DFT results

With B2GP-PLYP-D3(BJ)//ωB97X-D3(BJ), we obtain for the dipolar dissociation (DD) channel e⁻ + FeCl(CO)₄ → Cl⁻ + [Fe(CO)₄]⁺ + e⁻ (gas phase) (remark: not checked against measurements; a ground state's spin is unsure) a reaction threshold energy from thermochemistry at 0 K of 7.19 eV. With r2SCAN-D4//ωB97X-D3(BJ), we obtain for the gas-phase dissociative electron attachment e⁻ + Hf(NMe2)(OH)3 → Hf(OH)3⁻ + NMe2 (remark: not checked against measurements) a reaction threshold energy from thermochemistry at 0 K of 3.39 eV. Calculations on the appearance of F⁺ from gaseous CHF₂CF₂CHF₂ under electron impact (co-products: CHF₂CF₂CHF + 2 e⁻) (parent molecule: 1,1,2,2,3,3-hexafluoropropane) with r2SCAN-D4//ωB97X-D3(BJ) yield a reaction threshold energy from thermochemistry at 0 K of 22.36 eV. With ωB97M-V//ωB97X-D3(BJ), we obtain for the gas-phase dissociative electron attachment e⁻ + GeMe3Cl → GeMe3 + Cl⁻ (remark: not checked against measurements) a reaction threshold energy from thermochemistry at 0 K of 0.92 eV. With CCSD(T)//ωB97X-D3(BJ), we obtain for the gas-phase dissociative ionization e⁻ + NbF2 → NbF⁺ + F + 2 e⁻ (remark: not checked against measurements) a reaction threshold energy from thermochemistry at 0 K of 14.11 eV. With r2SCAN-D4//ωB97X-D3(BJ), we obtain for the gas-phase ion-pair formation e⁻ + ZrCp(NMe2) → Zr(NMe2)⁺ (rearranged) + Cp⁻ + e⁻ (remark: not checked against measurements) a reaction threshold energy from thermochemistry at 0 K of 8.28 eV. With r2SCAN-D4//ωB97X-D3(BJ), we obtain for the gas-phase dissociative ionization e⁻ + ZrMeCl2 → ZrCl2 + CH3⁺ + 2 e⁻ (remark: not checked against measurements) a reaction threshold energy from thermochemistry at 0 K of 13.13 eV. With PBE0-D3(BJ)//ωB97X-D3(BJ), we obtain for the capture of a free electron by vapor-phase Rh(SiH₃)(CO) with dissociation to Rh(SiH₃)⁻ + CO (remark: not checked against measurements) a reaction threshold energy from thermochemistry at 0 K of 0.86 eV. With r2SCAN-D4//ωB97X-D3(BJ), we obtain for the gas-phase dissociative ionization e⁻ + SiMe2(NEt2) → SiMe(NEt2) + CH3⁺ + 2 e⁻ (remark: not checked against measurements) a reaction threshold energy from thermochemistry at 0 K of 12.27 eV. Calculations on the gas-phase dissociative ionization e⁻ + Si(CF3)F → Si(CF3)⁺ (rearranged) + F + 2 e⁻ with r2SCAN-D4//ωB97X-D3(BJ) (remark: not checked against measurements) yield a reaction threshold energy from thermochemistry at 0 K of 12.91 eV. With CCSD(T)//ωB97X-D3(BJ), we obtain for the gas-phase dissociative ionization e⁻ + RuEt(CO) → RuEt⁺ (rearranged) + CO + 2 e⁻ (remark: not checked against measurements) a reaction threshold energy from thermochemistry at 0 K of 9.08 eV. Calculations on the gas-phase dissociative electron attachment e⁻ + HfI(NMe2)2 → Hf(NMe2)2 + I⁻ with ωB97M-V//ωB97X-D3(BJ) (remark: not checked against measurements) yield a reaction threshold energy from thermochemistry at 0 K of 0.66 eV. With CCSD(T)//ωB97X-D3(BJ), we obtain for the gas-phase dissociative ionization e⁻ + Ru(dmpd) → Ru⁺ + dmpd + 2 e⁻ (dmpd: 2,4-dimethylpentadienyl) (remark: not checked against measurements; a large triples correction; an atom's spin-orbit lowering may be too small) a reaction threshold energy from thermochemistry at 0 K of 10.46 eV. Calculations on the gas-phase dissociative electron attachment e⁻ + TaF5(NMe3) → TaF4(NMe3) + F⁻ with ωB97M-V//ωB97X-D3(BJ) (remark: not checked against measurements) yield a reaction threshold energy from thermochemistry at 0 K of 2.89 eV. Calculations on the Pd⁻ + O₂CH channel in DEA to Pd(O₂CH) in the gas phase with PBE0-D3(BJ)//ωB97X-D3(BJ) (remark: not checked against measurements) yield a reaction threshold energy from thermochemistry at 0 K of 2.33 eV. With CCSD(T)//ωB97X-D3(BJ), we obtain for the gas-phase electron–SOI₂ collision process yielding the SI₂⁺ fragment ion, a neutral O atom and 2 free electrons (remark: not checked against measurements) a reaction threshold energy from thermochemistry at 0 K of 12.49 eV.